Simulation summary

crystal & symmetry & system & theory & result \\
\hline
trigonal Sc$_{27}$NaSb$_6$N$_{24}$ & P31m & - & PBEsol & average volume per atom 13.9 Å^3/atom \\
ScMg2Rh3 & P-3m1 & (10-12) surface & r²SCAN & specific surface energy 1.77 J m-2 \\